wurtzite aluminium nitride, Zr replacing Al, charge -1, spin 1, about C3v symmetry, nucleus: Al with 4 N at 1.86 to 1.93 Å, 2.84 Å from the atom with the most spin, mean of 3 alike by PBEsol on HSE06 geometries (remark: the isotropic part lacks core polarization) → ²⁷Al Fermi contact coupling A_iso 5.70 MHz, ²⁷Al anisotropic hyperfine constant b (A∥ = a + 2b) 0.79 MHz